First-principles data

Task: estimate the harmonic transition-state theory on r²SCAN+rVV10//rev-vdW-DF2 result for the reaction AlH(CH3)Cl* → Al(CH3)Cl* + H* on Al-terminated θ-CuAl2(001) (remark: the same calculation in rev-vdW-DF2 missed its lab check on barriers).
Answer: log10 of the forward rate constant in s⁻¹ (200 °C) 6.0, log10 of the forward rate constant in s⁻¹ (300 °C) 7.3, log10 of the forward rate constant in s⁻¹ (400 °C) 8.2, log10 of the backward rate constant in s⁻¹ (300 °C, per site at unit coverages) 10.2 and log10 of the reaction probability per collision from the gas (300 °C) 0.0

Q: What does harmonic transition-state theory on optB88-vdW//rev-vdW-DF2 give for the reaction Rh(CH2CHCHCH2)(Cp)* → Rh(cyclo[CCHCHCHCH])(CH2CHCHCH2)* + H* on Rh(211) (remark: the same calculation in rev-vdW-DF2 missed its lab check on barriers)?
A: The log10 of the forward rate constant in s⁻¹ (200 °C) is 7.4, the log10 of the forward rate constant in s⁻¹ (300 °C) is 8.3, the log10 of the forward rate constant in s⁻¹ (400 °C) is 9.0, the log10 of the backward rate constant in s⁻¹ (300 °C, per site at unit coverages) is 0.1 and the log10 of the reaction probability per collision from the gas (300 °C) is 0.0.

Q: What does harmonic transition-state theory on optB88-vdW//rev-vdW-DF2 give for the reaction BH2Cl* → BHCl* + H* on W(110) (remark: the same calculation in rev-vdW-DF2 missed its lab check on barriers)?
A: The log10 of the forward rate constant in s⁻¹ (200 °C) is 9.4, the log10 of the forward rate constant in s⁻¹ (300 °C) is 10.2, the log10 of the forward rate constant in s⁻¹ (400 °C) is 10.8, the log10 of the backward rate constant in s⁻¹ (300 °C, per site at unit coverages) is 8.4 and the log10 of the reaction probability per collision from the gas (300 °C) is 0.0.

Q: What does harmonic transition-state theory on rev-vdW-DF2 give for the elementary step AlBr$_{2}$Cl* + * → AlBrCl* + Br* on Al$_{3}$Ti(110) with Al termination (remark: this method missed its lab check on barriers)?
A: The log10 of the forward rate constant in s⁻¹ (200 °C) is 11.2, the log10 of the forward rate constant in s⁻¹ (300 °C) is 11.5, the log10 of the forward rate constant in s⁻¹ (400 °C) is 11.6, the log10 of the backward rate constant in s⁻¹ (300 °C, per site at unit coverages) is 11.9 and the log10 of the reaction probability per collision from the gas (300 °C) is 0.0.

Q: What does harmonic transition-state theory on RPBE//rev-vdW-DF2 give for the reaction SiBrN(CH3)2* → N(CH3)2* + SiBr* on Si-terminated tetragonal WSi2(112)?
A: The log10 of the forward rate constant in s⁻¹ (200 °C) is 12.9, the log10 of the forward rate constant in s⁻¹ (300 °C) is 12.9, the log10 of the forward rate constant in s⁻¹ (400 °C) is 13.0 and the log10 of the backward rate constant in s⁻¹ (300 °C, per site at unit coverages) is 8.3.

Q: What does harmonic transition-state theory on rev-vdW-DF2 give for CH* → C* + H* on Ru(10-15) (remark: this method missed its lab check on barriers)?
A: The log10 of the forward rate constant in s⁻¹ (200 °C) is 5.1, the log10 of the forward rate constant in s⁻¹ (300 °C) is 6.5, the log10 of the forward rate constant in s⁻¹ (400 °C) is 7.5 and the log10 of the backward rate constant in s⁻¹ (300 °C, per site at unit coverages) is 5.5.

Q: What does harmonic transition-state theory on optB88-vdW//rev-vdW-DF2 give for the elementary step AlH$_{2}$I* → AlH$_{2}$* + I* at the Al/Rh-terminated (110) surface of RhAl (remark: the same calculation in rev-vdW-DF2 missed its lab check on barriers; a bond is so stretched that an adsorbate may be little more than its pieces; the barrier may be far too high, as the path may not begin at the reactant's lowest pose; the saddle is mainly another motion than the bond's breaking)?
A: The log10 of the forward rate constant in s⁻¹ (200 °C) is 6.3, the log10 of the forward rate constant in s⁻¹ (300 °C) is 7.3 and the log10 of the forward rate constant in s⁻¹ (400 °C) is 8.0.

Q: What does harmonic transition-state theory on r²SCAN+rVV10//rev-vdW-DF2 give for the splitting of adsorbed cyclo[CH(SiI$_{2}$)CHCHCHCH] into surface-bound Cp and SiI$_{2}$ fragments on the PtSi(011) slab terminated by silicon (cell edges b < a < c) (remark: the same calculation in rev-vdW-DF2 missed its lab check on barriers)?
A: The log10 of the forward rate constant in s⁻¹ (200 °C) is 0.6, the log10 of the forward rate constant in s⁻¹ (300 °C) is 2.8, the log10 of the forward rate constant in s⁻¹ (400 °C) is 4.5 and the log10 of the backward rate constant in s⁻¹ (300 °C, per site at unit coverages) is 7.4.

Task: estimate the harmonic transition-state theory on r²SCAN+rVV10//rev-vdW-DF2 result for the step in which adsorbed CH$_{2}$CHCH$_{2}$O and adsorbed O react to give adsorbed CHCHCH$_{2}$O and adsorbed OH on Co(0001) (remark: the same calculation in rev-vdW-DF2 missed its lab check on barriers).
Answer: log10 of the forward rate constant in s⁻¹ (200 °C, per site at unit coverages) 2.5, log10 of the forward rate constant in s⁻¹ (300 °C, per site at unit coverages) 4.4, log10 of the forward rate constant in s⁻¹ (400 °C, per site at unit coverages) 5.7 and log10 of the backward rate constant in s⁻¹ (300 °C, per site at unit coverages) 7.1

Task: estimate the harmonic transition-state theory on optB88-vdW//rev-vdW-DF2 result for the reaction cyclo[C(CCH2)CHCHCHCH]* → cyclo[C(CCH)CHCHCHCH]* + H* on Al/Ir-terminated IrAl(110) (remark: the same calculation in rev-vdW-DF2 missed its lab check on barriers).
Answer: log10 of the forward rate constant in s⁻¹ (200 °C) 6.5, log10 of the forward rate constant in s⁻¹ (300 °C) 7.6, log10 of the forward rate constant in s⁻¹ (400 °C) 8.4, log10 of the backward rate constant in s⁻¹ (300 °C, per site at unit coverages) 4.5 and log10 of the reaction probability per collision from the gas (300 °C) 0.0

Task: estimate the harmonic transition-state theory on RPBE//rev-vdW-DF2 result for cyclo[CH(SiI$_{3}$)CHCHCHCH](ads) → Cp(ads) + SiI$_{3}$(ads) on the mixed Ru/Si-terminated (110) surface of CsCl-structured RuSi.
Answer: log10 of the forward rate constant in s⁻¹ (200 °C) -0.1, log10 of the forward rate constant in s⁻¹ (300 °C) 2.4, log10 of the forward rate constant in s⁻¹ (400 °C) 4.1, log10 of the backward rate constant in s⁻¹ (300 °C, per site at unit coverages) -5.9 and log10 of the reaction probability per collision from the gas (300 °C) -18.5

Q: What does harmonic transition-state theory on optB88-vdW//rev-vdW-DF2 give for Mo(CH$_{2}$CHCH$_{2}$)* → Mo* + CH$_{2}$CHCH$_{2}$* on the Mo(111) surface (remark: the same calculation in rev-vdW-DF2 missed its lab check on barriers)?
A: The log10 of the forward rate constant in s⁻¹ (200 °C) is 7.3, the log10 of the forward rate constant in s⁻¹ (300 °C) is 8.3, the log10 of the forward rate constant in s⁻¹ (400 °C) is 9.0 and the log10 of the backward rate constant in s⁻¹ (300 °C, per site at unit coverages) is 9.9.

Q: What does harmonic transition-state theory on rev-vdW-DF2 give for SiF$_{3}$I_ad → SiF$_{3}$_ad + I_ad on RhSi(011) (MnP-type, Si-terminated, axes b < a < c) (remark: this method missed its lab check on barriers)?
A: The log10 of the forward rate constant in s⁻¹ (200 °C) is 7.7, the log10 of the forward rate constant in s⁻¹ (300 °C) is 8.5, the log10 of the forward rate constant in s⁻¹ (400 °C) is 9.0, the log10 of the backward rate constant in s⁻¹ (300 °C, per site at unit coverages) is -3.3 and the log10 of the reaction probability per collision from the gas (300 °C) is -4.0.

Q: What does harmonic transition-state theory on RPBE//rev-vdW-DF2 give for the reaction H2* → 2 H* on Si/Ti-terminated C54-TiSi2(131) (axes a < b < c)?
A: The log10 of the forward rate constant in s⁻¹ (200 °C) is 7.6, the log10 of the forward rate constant in s⁻¹ (300 °C) is 8.3, the log10 of the forward rate constant in s⁻¹ (400 °C) is 8.8, the log10 of the backward rate constant in s⁻¹ (300 °C, per site at unit coverages) is 8.9 and the log10 of the reaction probability per collision from the gas (300 °C) is -4.5.

Task: estimate the harmonic transition-state theory on rev-vdW-DF2 result for the elementary step *SiCl$_{2}$I$_{2}$ → *SiClI$_{2}$ + *Cl on tetragonal-phase MoSi$_{2}$(110) with mixed Mo/Si termination (remark: this method missed its lab check on barriers).
Answer: log10 of the forward rate constant in s⁻¹ (200 °C) 9.6, log10 of the forward rate constant in s⁻¹ (300 °C) 10.1, log10 of the forward rate constant in s⁻¹ (400 °C) 10.5, log10 of the backward rate constant in s⁻¹ (300 °C, per site at unit coverages) 3.0 and log10 of the reaction probability per collision from the gas (300 °C) 0.0

Q: What does harmonic transition-state theory on rev-vdW-DF2 give for the dissociation of adsorbed CHCHCCH into adsorbed CHCHCC and H on Cu(111) (remark: this method missed its lab check on barriers)?
A: The log10 of the forward rate constant in s⁻¹ (200 °C) is 0.8, the log10 of the forward rate constant in s⁻¹ (300 °C) is 3.1, the log10 of the forward rate constant in s⁻¹ (400 °C) is 4.7 and the log10 of the backward rate constant in s⁻¹ (300 °C, per site at unit coverages) is 5.3.